According to revPBE+D3, orthorhombic In$_{3}$PSb$_{2}$ (space group Imm2, no. 44) (uniaxial strain ε = -0.75% along [100]) has an energy relative to the unstrained cell of 0.359 meV/atom and a uniaxial stress, positive in tension of -0.478 GPa.